DFT results

[r2SCAN+rVV10] Im-3m Ta(110) on R-3m YOF(0001): closest atomic contact across the interface = 2.17 Å, interface dipole potential = 1.71 eV
[r2SCAN+rVV10] cubic TiRe (100) grown on orthorhombic GeAsSe (001): closest atomic contact across the interface = 2.42 Å, interface dipole potential = -0.368 eV